{"formula": "Sm₆Zn₂CuAl₃", "sg": "Cmmm, No. 65", "xc": "DFT-PBEsol", "average bond length from Cu to its 8 closest atoms [Å]": 3.085}
{"formula": "Sr₂CuAg₃Te₄", "sg": "C222, No. 21", "xc": "DFT-HSE06", "average bond length from Cu to its 8 closest atoms [Å]": 2.908}